Simulation summary

conversion of one PtF₆(g) with 3 CH₃CH₂OH(g) to Pt(s), releasing 3 CH₃CHO(g) and 6 HF(g) by ωB97M-V with measured sublimation enthalpies (remark: this method missed its lab check) -> ΔH(298 K) of reaction -9.00 eV
reaction WCl₅(g) + 5 HI(g) → W(s) + 5/2 I2(g) + 5 HCl(g) by ωB97M(2) with measured sublimation enthalpies (remark: the same calculation in ωB97M-V missed its lab check) -> ΔH(298 K) of reaction 0.72 eV
reaction Ni(Me-amd)2(g) + 3/5 Si2H6(g) → Ni(s) + 6/5 [CH3][N]1[SiH]2[N]([CH3])[C]12[CH3](g) + 4/5 C2H6(g) + 8/5 CH2NH(g), Me-amd: N,N'-dimethylacetamidinate by CCSD(T) with measured sublimation enthalpies -> ΔH(298 K) of reaction 0.66 eV